Relaxed structures from a DFT study of Li on Zn's site at the S core of the 30° Shockley partial in ZnS (F-43m)

They can include metastable forms and reference structures, such as a clean host or a free molecule. Learned potentials proposed many of the starting structures, and made any amorphous part.

The defect in the dipole's cell (LiS288Zn287, charge -1), relaxed in r2SCAN:
576
Lattice="20.4859 -18.6917 0.9476 19.2474 18.6917 -1.1336 0 0 15.2456" pbc="T T T"
S 10.455 8.924 -0.548
Zn 12.666 9.675 -0.456
Zn 25.905 9.77 -0.533
S 12.689 12.038 -0.458
S 25.895 12.071 -0.497
S 14.916 5.808 -0.393
S 21.56 5.833 -0.361
Zn 17.11 6.58 -0.359
Zn 23.736 6.64 -0.423
S 17.103 8.924 -0.396
S 23.716 8.955 -0.444
Zn 19.303 9.711 -0.394
S 19.313 12.044 -0.377
Zn 14.909 12.797 -0.388
Zn 21.52 12.848 -0.407
Zn 21.616 3.508 -0.274
S 21.543 15.173 -0.341
Zn 17.177 15.937 -0.304
S 24.026 -0.407 -0.073
Zn 19.605 0.387 -0.089
Zn 26.151 0.438 -0.103
Zn 12.964 0.337 -0.045
S 15.381 -3.51 0.143
Zn 17.548 -2.723 0.081
Zn 24.197 -2.747 0.117
S 28.747 -3.447 0.222
S 13.257 -6.637 0.328
Zn 28.735 -5.839 0.314
Zn 11.017 -2.713 0.354
Zn 8.856 -5.833 0.539
Zn 30.987 -2.783 0.54
S 8.837 -3.55 0.616
S 35.435 -3.546 0.625
Zn 4.516 -2.701 0.732
S 31.175 -0.403 0.805
S 37.759 -0.412 0.756
Zn 35.598 0.384 0.8
S 4.53 -0.376 0.878
Zn 9.05 0.297 0.901
Zn 2.39 0.412 0.93
S 35.742 2.713 0.982
Zn 4.839 3.506 1.113
Zn 31.47 3.603 1.111
S 31.448 5.894 1.177
Zn 29.251 0.626 1.316
S 9.315 2.669 1.252
S 29.255 2.869 1.347
Zn 7.122 6.588 1.286
S 11.559 5.757 1.423
Zn 27.023 6.689 1.352
S 27.014 8.986 1.362
Zn 24.814 12.874 1.421
Zn 11.555 3.354 1.469
S 24.857 5.854 1.479
Zn 13.758 6.536 1.499
Zn 20.432 6.608 1.542
S 13.775 8.902 1.457
S 20.414 8.937 1.511
Zn 15.98 9.677 1.506
Zn 22.608 9.74 1.467
S 16.003 12.026 1.518
S 22.609 12.06 1.491
Zn 18.215 12.814 1.532
S 16.123 2.709 1.613
S 22.741 2.715 1.64
Zn 18.3 3.485 1.638
Zn 24.887 3.542 1.558
S 18.245 5.822 1.553
S 18.251 15.152 1.596
Zn 20.47 15.959 1.573
S 20.734 -0.402 1.829
S 27.324 -0.389 1.831
Zn 16.302 0.374 1.813
Zn 22.893 0.391 1.815
S 14.16 -0.408 1.866
S 23.073 -15.942 2.037
S 18.683 -3.505 1.995
S 25.356 -3.495 2.042
Zn 14.247 -2.722 2.048
Zn 20.864 -2.733 1.982
Zn 18.71 -15.173 2.06
S 18.763 -12.841 2.128
S 25.373 -12.83 2.138
Zn 20.978 -12.057 2.107
S 20.987 -9.718 2.122
Zn 23.197 -8.953 2.136
S 16.551 -6.614 2.133
S 23.185 -6.606 2.094
Zn 25.39 -5.854 2.137
Zn 18.738 -5.832 2.083
Zn 27.562 -2.76 2.091
Zn 14.411 -12.032 2.205
S 14.388 -9.726 2.236
S 27.619 -9.733 2.211
Zn 16.583 -8.932 2.159
S 29.846 -6.613 2.237
Zn 12.153 -5.861 2.249
S 12.118 -3.58 2.221
Zn 29.836 -8.993 2.292
Zn 9.972 -8.936 2.381
S 9.956 -6.644 2.423
Zn 32.071 -5.891 2.391
S 32.106 -3.524 2.449
Zn 34.349 -2.776 2.534
Zn 7.797 -2.689 2.541
S 5.575 -3.51 2.624
S 34.475 -0.425 2.696
Zn 32.349 0.426 2.734
Zn 38.859 0.395 2.676
S 1.284 -0.395 2.822
S 7.83 -0.394 2.752
Zn 5.702 0.384 2.77
Zn 34.696 3.527 2.897
S 5.929 2.734 3.02
S 32.48 2.734 3.001
Zn 30.352 6.679 3.098
Zn 8.207 3.41 3.151
S 8.22 5.796 3.194
S 28.145 5.921 3.246
Zn 28.118 3.638 3.265
Zn 10.444 6.526 3.315
S 10.453 8.91 3.262
Zn 25.903 9.763 3.278
S 25.893 12.063 3.314
S 12.763 2.668 3.419
S 14.91 5.802 3.417
S 21.558 5.83 3.449
Zn 23.734 6.637 3.387
S 17.099 8.919 3.415
S 23.714 8.951 3.367
Zn 12.663 9.667 3.355
Zn 19.299 9.707 3.417
S 12.687 12.031 3.353
S 19.31 12.041 3.434
Zn 14.906 12.792 3.423
Zn 21.518 12.844 3.404
S 26.01 2.741 3.468
Zn 14.945 3.449 3.496
Zn 21.613 3.505 3.536
Zn 17.104 6.576 3.451
S 21.541 15.169 3.467
Zn 17.175 15.933 3.508
S 19.445 2.713 3.556
S 10.925 -0.543 3.722
S 17.446 -0.399 3.732
S 24.026 -0.407 3.737
Zn 19.605 0.385 3.72
Zn 26.151 0.437 3.708
Zn 12.978 0.326 3.769
Zn 22.002 -15.171 3.949
S 22.004 -3.505 3.901
Zn 17.552 -2.725 3.893
Zn 24.195 -2.747 3.928
S 19.773 -15.962 3.962
S 22.061 -12.829 4.013
Zn 17.683 -12.05 4.039
Zn 24.288 -12.071 4.046
S 24.302 -9.716 4.048
Zn 19.881 -8.943 4.027
S 19.859 -6.61 3.993
Zn 15.433 -5.828 4.042
Zn 22.055 -5.844 3.991
S 15.387 -3.515 3.958
S 28.746 -3.451 4.034
S 15.477 -12.846 4.102
S 17.68 -9.724 4.061
Zn 26.522 -8.973 4.114
S 26.523 -6.603 4.056
Zn 28.733 -5.843 4.126
Zn 13.286 -8.946 4.154
S 13.261 -6.648 4.151
Zn 11.019 -2.739 4.163
S 11.082 -9.717 4.274
Zn 8.855 -5.848 4.345
S 8.837 -3.567 4.416
S 35.433 -3.55 4.437
Zn 30.985 -2.784 4.352
Zn 4.515 -2.709 4.545
S 31.174 -0.404 4.617
S 37.755 -0.415 4.574
Zn 35.595 0.383 4.615
S 4.554 -0.385 4.659
Zn 2.411 0.406 4.729
Zn 9.095 0.265 4.791
S 35.74 2.712 4.794
Zn 4.859 3.489 4.939
Zn 31.469 3.603 4.923
S 31.447 5.894 4.99
Zn 29.25 0.625 5.128
S 9.335 2.648 5.067
Zn 7.141 6.544 5.113
S 29.254 2.869 5.159
S 11.562 5.753 5.237
Zn 27.023 6.689 5.164
S 27.014 8.985 5.173
Zn 24.808 12.861 5.234
Zn 11.569 3.351 5.294
S 24.857 5.853 5.29
Zn 13.76 6.535 5.313
S 13.775 8.901 5.269
S 20.412 8.934 5.322
Zn 15.98 9.677 5.318
Zn 22.606 9.735 5.279
S 16.004 12.026 5.329
S 22.603 12.052 5.302
Zn 18.216 12.814 5.344
S 16.124 2.709 5.422
S 22.741 2.715 5.45
Zn 18.302 3.485 5.448
Zn 24.887 3.542 5.369
S 18.245 5.821 5.363
Zn 20.432 6.606 5.353
S 18.254 15.153 5.407
Zn 20.475 15.959 5.384
S 20.737 -0.401 5.638
S 27.323 -0.39 5.643
Zn 16.312 0.376 5.625
Zn 22.896 0.392 5.626
S 14.172 -0.413 5.675
S 23.087 -15.947 5.848
S 18.686 -3.506 5.807
Zn 20.865 -2.733 5.794
Zn 18.708 -15.173 5.874
S 18.76 -12.841 5.94
Zn 20.973 -12.056 5.92
S 20.983 -9.717 5.934
Zn 23.193 -8.951 5.947
S 16.552 -6.615 5.947
S 23.182 -6.604 5.905
Zn 25.387 -5.852 5.946
Zn 18.739 -5.833 5.896
S 25.354 -3.494 5.853
Zn 27.561 -2.76 5.902
Zn 14.253 -2.726 5.86
S 25.38 -12.845 5.95
Zn 14.411 -12.034 6.019
S 27.624 -9.764 6.024
Zn 16.583 -8.933 5.972
S 29.845 -6.621 6.047
S 12.12 -3.577 6.038
S 14.389 -9.728 6.053
Zn 29.834 -9.002 6.103
Zn 12.15 -5.861 6.067
Zn 9.972 -8.935 6.194
S 9.954 -6.643 6.237
Zn 32.069 -5.895 6.201
S 32.105 -3.527 6.26
Zn 34.348 -2.778 6.345
Zn 7.771 -2.687 6.327
S 5.559 -3.529 6.434
S 7.834 -0.442 6.538
S 34.473 -0.427 6.509
Zn 32.347 0.426 6.546
Zn 38.874 0.392 6.485
S 1.302 -0.394 6.627
Zn 5.745 0.353 6.561
Zn 34.696 3.526 6.709
S 5.952 2.711 6.839
S 32.479 2.734 6.813
Zn 30.351 6.683 6.911
Zn 8.253 3.299 7.016
S 8.236 5.737 7.018
Zn 28.118 3.64 7.077
S 28.145 5.923 7.059
Zn 10.439 6.522 7.127
S 10.452 8.907 7.073
Zn 25.905 9.765 7.09
S 25.896 12.065 7.127
S 12.774 2.668 7.238
S 14.916 5.805 7.229
Zn 23.736 6.638 7.199
S 17.102 8.922 7.226
S 23.716 8.952 7.178
Zn 12.663 9.667 7.166
Zn 19.302 9.71 7.229
S 12.687 12.032 7.164
S 19.312 12.043 7.246
Zn 14.907 12.793 7.234
Zn 21.52 12.847 7.216
S 26.01 2.743 7.28
Zn 14.952 3.45 7.308
Zn 21.617 3.508 7.347
S 21.56 5.832 7.26
Zn 17.11 6.579 7.262
S 21.544 15.172 7.279
Zn 17.178 15.934 7.319
S 19.449 2.716 7.366
S 10.888 -0.493 7.53
S 17.459 -0.398 7.54
S 24.025 -0.405 7.55
Zn 19.615 0.388 7.53
Zn 26.151 0.438 7.52
Zn 12.977 0.303 7.567
S 22.005 -3.503 7.713
Zn 17.554 -2.725 7.706
Zn 24.195 -2.745 7.739
S 19.778 -15.963 7.772
Zn 22.007 -15.174 7.757
S 22.062 -12.831 7.821
Zn 24.287 -12.071 7.849
Zn 19.881 -8.942 7.84
S 19.859 -6.609 7.805
Zn 22.055 -5.842 7.803
S 15.389 -3.514 7.772
S 28.746 -3.451 7.844
S 15.477 -12.847 7.915
Zn 17.683 -12.049 7.852
S 17.68 -9.724 7.874
S 24.302 -9.716 7.855
Zn 26.521 -8.971 7.911
S 26.522 -6.602 7.862
Zn 15.434 -5.827 7.855
Zn 28.733 -5.842 7.935
Zn 13.285 -8.943 7.968
S 13.261 -6.644 7.967
Zn 11.011 -2.706 7.953
S 11.081 -9.712 8.089
Zn 8.857 -5.834 8.159
S 8.832 -3.556 8.218
S 35.436 -3.548 8.248
Zn 30.985 -2.785 8.162
Zn 4.52 -2.703 8.355
S 31.173 -0.404 8.428
S 37.761 -0.414 8.382
Zn 35.6 0.383 8.424
S 4.576 -0.379 8.468
Zn 2.431 0.405 8.537
S 35.743 2.712 8.604
Zn 4.864 3.494 8.735
Zn 31.469 3.604 8.735
S 31.448 5.896 8.802
Zn 29.25 0.626 8.94
Zn 7.136 6.569 8.889
S 9.41 2.634 8.966
S 29.254 2.87 8.971
Zn 27.025 6.693 8.976
S 27.016 8.99 8.986
Zn 24.811 12.866 9.044
Zn 11.606 3.408 9.115
S 11.58 5.79 9.051
S 24.858 5.856 9.102
Zn 13.779 6.555 9.124
S 13.783 8.916 9.08
S 20.416 8.939 9.133
Zn 15.988 9.686 9.129
Zn 22.61 9.739 9.09
S 16.008 12.033 9.14
S 22.606 12.057 9.114
S 16.134 2.717 9.235
Zn 24.888 3.545 9.181
S 18.251 5.827 9.175
Zn 20.437 6.611 9.164
Zn 18.22 12.819 9.155
S 18.258 15.157 9.218
Zn 20.479 15.963 9.195
S 22.741 2.717 9.262
Zn 18.31 3.491 9.26
Zn 9.764 0.24 9.358
Zn 16.333 0.385 9.429
Zn 22.896 0.394 9.439
S 14.198 -0.407 9.468
S 20.737 -0.399 9.454
S 27.323 -0.389 9.454
S 18.686 -3.503 9.62
Zn 20.866 -2.731 9.607
S 23.092 -15.946 9.656
Zn 18.71 -15.174 9.683
Zn 20.976 -12.056 9.729
S 20.985 -9.717 9.744
S 23.184 -6.604 9.715
Zn 18.74 -5.83 9.708
S 25.355 -3.494 9.664
Zn 27.562 -2.759 9.713
Zn 14.25 -2.72 9.672
S 18.762 -12.841 9.75
S 25.381 -12.838 9.752
Zn 14.411 -12.032 9.831
S 27.623 -9.746 9.823
Zn 23.195 -8.951 9.755
Zn 16.583 -8.931 9.784
S 16.554 -6.613 9.76
Zn 25.389 -5.852 9.755
S 12.11 -3.556 9.836
S 14.39 -9.727 9.865
Zn 29.836 -8.995 9.912
S 29.847 -6.615 9.857
Zn 12.146 -5.841 9.876
Zn 9.972 -8.922 10.008
Zn 32.071 -5.892 10.012
S 9.953 -6.628 10.054
S 32.107 -3.524 10.07
Zn 7.775 -2.699 10.139
S 5.562 -3.523 10.247
Zn 34.35 -2.776 10.156
S 34.475 -0.426 10.318
Zn 38.878 0.393 10.294
S 7.816 -0.451 10.394
S 1.308 -0.391 10.433
Zn 5.748 0.41 10.362
Zn 32.349 0.426 10.356
Zn 34.697 3.527 10.519
S 32.481 2.734 10.623
S 5.964 2.752 10.641
Zn 30.352 6.685 10.722
Zn 8.261 3.438 10.817
S 8.227 5.827 10.811
Zn 28.119 3.642 10.889
S 28.146 5.925 10.87
Zn 10.451 6.547 10.944
S 10.458 8.929 10.885
Zn 25.908 9.776 10.902
S 25.903 12.077 10.939
S 14.928 5.822 11.042
Zn 23.738 6.643 11.011
S 17.108 8.931 11.038
S 23.72 8.958 10.99
Zn 12.669 9.678 10.979
Zn 19.308 9.716 11.04
S 12.691 12.041 10.976
Zn 14.91 12.798 11.046
Zn 21.524 12.854 11.027
S 12.799 2.702 11.055
S 26.01 2.743 11.092
Zn 14.973 3.472 11.125
S 21.562 5.835 11.073
Zn 17.12 6.589 11.075
S 19.317 12.049 11.057
S 21.55 15.179 11.092
Zn 17.18 15.937 11.13
S 19.45 2.718 11.18
Zn 21.617 3.51 11.16
S 10.954 -0.422 11.339
Zn 19.61 0.389 11.346
Zn 26.152 0.439 11.332
S 17.451 -0.394 11.359
S 24.026 -0.405 11.362
Zn 13.043 0.353 11.355
S 22.006 -3.503 11.525
Zn 17.551 -2.721 11.517
S 19.779 -15.962 11.581
Zn 22.008 -15.173 11.562
S 22.065 -12.83 11.631
S 19.861 -6.609 11.617
Zn 22.057 -5.843 11.614
S 15.386 -3.509 11.583
Zn 24.197 -2.745 11.551
S 15.479 -12.847 11.726
Zn 24.291 -12.069 11.655
Zn 17.685 -12.05 11.663
S 17.682 -9.724 11.685
S 24.304 -9.714 11.664
Zn 26.523 -8.967 11.72
Zn 19.883 -8.942 11.65
S 26.524 -6.599 11.672
Zn 15.434 -5.822 11.666
Zn 28.735 -5.84 11.746
S 28.747 -3.448 11.656
Zn 10.993 -2.657 11.739
Zn 13.285 -8.936 11.778
S 13.26 -6.637 11.772
S 11.082 -9.71 11.898
Zn 8.861 -5.806 11.978
Zn 30.986 -2.783 11.973
S 8.831 -3.523 12.052
S 35.438 -3.544 12.059
Zn 4.526 -2.689 12.167
S 31.174 -0.403 12.239
S 37.762 -0.412 12.19
Zn 35.601 0.384 12.234
S 4.581 -0.363 12.275
Zn 2.429 0.407 12.347
S 35.743 2.713 12.415
Li 9.052 0.323 12.478
Zn 4.856 3.501 12.539
Zn 31.47 3.604 12.545
S 31.449 5.895 12.611
S 9.345 2.726 12.727
Zn 7.129 6.588 12.708
Zn 29.251 0.627 12.751
S 29.255 2.87 12.781
Zn 27.025 6.695 12.787
S 27.017 8.992 12.797
Zn 11.55 3.381 12.909
S 11.579 5.788 12.861
S 24.859 5.857 12.914
Zn 13.773 6.555 12.935
S 13.783 8.918 12.892
S 20.417 8.94 12.945
Zn 15.989 9.687 12.941
Zn 22.611 9.742 12.901
S 22.609 12.061 12.925
Zn 24.813 12.877 12.853
Zn 24.888 3.545 12.992
S 18.251 5.826 12.988
Zn 20.437 6.611 12.977
S 16.009 12.034 12.952
Zn 18.221 12.82 12.967
S 18.257 15.158 13.03
Zn 20.478 15.965 13.006
S 16.133 2.715 13.052
S 22.741 2.717 13.074
Zn 18.308 3.49 13.075
Zn 16.308 0.38 13.249
S 14.164 -0.398 13.299
S 20.736 -0.4 13.266
S 27.324 -0.388 13.266
Zn 22.895 0.393 13.251
S 18.685 -3.503 13.431
Zn 20.865 -2.732 13.418
S 23.086 -15.943 13.465
Zn 18.711 -15.173 13.493
Zn 20.978 -12.056 13.539
S 23.185 -6.604 13.527
Zn 18.74 -5.831 13.519
S 25.356 -3.493 13.475
Zn 27.563 -2.759 13.524
Zn 14.241 -2.714 13.479
S 18.764 -12.841 13.561
S 25.379 -12.831 13.564
Zn 14.412 -12.032 13.641
S 20.987 -9.717 13.555
S 27.622 -9.73 13.639
Zn 23.197 -8.952 13.567
Zn 16.584 -8.93 13.594
S 16.553 -6.613 13.569
Zn 25.39 -5.852 13.567
S 12.098 -3.54 13.628
S 14.391 -9.726 13.672
Zn 29.838 -8.988 13.725
S 29.847 -6.609 13.67
Zn 12.146 -5.825 13.677
Zn 9.973 -8.921 13.816
Zn 32.073 -5.889 13.824
S 9.956 -6.628 13.861
S 32.107 -3.521 13.882
Zn 34.35 -2.774 13.967
Zn 7.782 -2.651 13.993
S 5.569 -3.51 14.06
S 34.476 -0.424 14.129
Zn 38.874 0.394 14.104
S 1.305 -0.389 14.244
Zn 5.668 0.398 14.229
Zn 32.349 0.427 14.167
S 7.75 -0.396 14.272
Zn 34.697 3.527 14.33
S 32.481 2.735 14.434
S 5.924 2.752 14.459
Zn 30.352 6.682 14.531
Zn 8.21 3.448 14.571
S 8.214 5.833 14.634
Zn 28.118 3.64 14.7
S 28.146 5.923 14.681
Zn 10.444 6.539 14.745
S 12.768 2.679 14.854
S 26.01 2.742 14.903
Zn 14.948 3.455 14.933
S 19.448 2.715 14.993
S 10.909 -0.526 15.121
S 17.445 -0.397 15.17
S 22.006 -3.505 15.336
S 19.777 -15.962 15.393
Zn 22.005 -15.171 15.373
S 22.064 -12.829 15.443
S 19.861 -6.61 15.427
Zn 22.057 -5.844 15.426
S 15.479 -12.846 15.536
Zn 24.29 -12.068 15.469
Zn 17.686 -12.05 15.473
S 17.682 -9.724 15.495
S 24.304 -9.713 15.478
Zn 26.521 -8.963 15.538
Zn 19.884 -8.943 15.461
S 26.523 -6.596 15.487
Zn 15.432 -5.822 15.475
Zn 13.285 -8.937 15.584
S 11.083 -9.713 15.706
